Computed values

## HfGe (Pnma)
r2SCAN results
5d-projected local density of states at the Fermi level per eV per hafnium atom: 0.25
4s-projected local density of states at the Fermi level per eV per germanium atom: 0.013
4p-projected local density of states at the Fermi level per eV per germanium atom: 0.055

## Zr₃PtAu₂Al₃ (P6̄2m)
r2SCAN results
volume: 18.2 Å³ per atom